Calculated properties

* Al3Os2 (I4/mmm): PBEsol + defect scattering theory (remark: not checked against measurements; spin-orbit coupling would change it) dilute-limit residual resistivity increase per at.% of excess Al, off-stoichiometry accommodated by Al antisites on the Os sublattice 51.5 μΩ-cm
* Al3Li (Pm-3m): RPBE + defect scattering theory (remark: not checked against measurements; defects are too plentiful for the dilute model) dilute-limit residual resistivity increase per at.% of excess Al, off-stoichiometry accommodated by Al antisites on the Li sublattice 1.71 μΩ-cm, dilute-limit residual resistivity increase per at.% of excess Li, off-stoichiometry accommodated by Li antisites on the Al sublattice 2.94 μΩ-cm
* Al3V (I4/mmm), D0_22 structure: r2SCAN + defect scattering theory (remark: not checked against measurements; only the initial slope, as a whole at.% may add far less) vacancy resistivity per at.% of Al in excess of stoichiometry, dilute limit, for vacant V sites 175 μΩ-cm
* Al2Ti (Cmmm), with b the longer of the a and b axes: RPBE + defect scattering theory (remark: not checked against measurements) dilute-limit residual resistivity increase per at.% of excess Al, off-stoichiometry accommodated by Al antisites on the Ti sublattice 40.1 μΩ-cm
* Al3Zr (I4/mmm), D0₂₃ structure: r2SCAN + defect scattering theory (remark: not checked against measurements) off-stoichiometry residual resistivity coefficient per at.% Al excess, for Al-rich material with V_Zr vacancies at low defect concentration 59.9 μΩ-cm
* Al4Ca (I4/mmm): r2SCAN + defect scattering theory (remark: not checked against measurements) off-stoichiometry residual resistivity coefficient per at.% Al excess, for Al-rich material with V_Ca vacancies at low defect concentration 7.11 μΩ-cm, Δρ₀ per at% excess Ca, constitutional vacancies on the 4e Al sublattice, dilute limit 87.0 μΩ-cm
* Al2Sc (Fd-3m): RPBE + defect scattering theory (remark: not checked against measurements) dilute-limit residual resistivity increase per at.% of excess Al, off-stoichiometry accommodated by Al antisites on the Sc sublattice 18.2 μΩ-cm, dilute-limit residual resistivity increase per at.% of excess Sc, off-stoichiometry accommodated by Sc antisites on the Al sublattice 34.5 μΩ-cm
* Al2Y (Fd-3m): PBEsol + defect scattering theory (remark: not checked against measurements) dilute-limit residual resistivity increase per at.% of excess Al, off-stoichiometry accommodated by Al antisites on the Y sublattice 32.4 μΩ-cm
* Al2Pt (Fm-3m): r2SCAN + defect scattering theory (remark: not checked against measurements) residual resistivity per at.% excess Al (dilute limit, Al interstitials as the compensating defect) 8.91 μΩ-cm
* AlSc (Pm-3m): PBEsol + defect scattering theory (remark: not checked against measurements; this defect holds the excess only below a site fraction of about 1e-03 at 400 °C) off-stoichiometry residual resistivity coefficient per at.% Al excess, for Al-rich material with V_Sc vacancies at low defect concentration 27.0 μΩ-cm
* Al3Hf (I4/mmm), D0_22 structure: RPBE + defect scattering theory (remark: not checked against measurements; this defect holds the excess only above a site fraction of about 9e-06 at 400 °C) dilute-limit residual resistivity increase per at.% of excess Al, off-stoichiometry accommodated by Al antisites on the Hf sublattice 26.5 μΩ-cm
* AlAu (P21/m), beta = 92°: PBEsol + defect scattering theory (remark: not checked against measurements; this defect holds the excess only above a site fraction of about 1e-06 at 400 °C) residual resistivity per at.% of excess Al, dilute limit, Al antisites on the 2e Au site whose nearest neighbor is Al at 2.59 Å 6.90 μΩ-cm